Calculated properties

CPb$_{3}$ in P3m1, trigonal / HISS / mean atomic volume 26 A^3/atom
Cs$_{2}$ZnI$_{3}$Cl in Immm, orthorhombic / DFT (PBEsol) / lowest ω$_{opt}$(Γ) (< 0 if imaginary) -102.9 1/cm / average high-frequency dielectric constant 3.973 / mean long-wavelength refractive index 1.993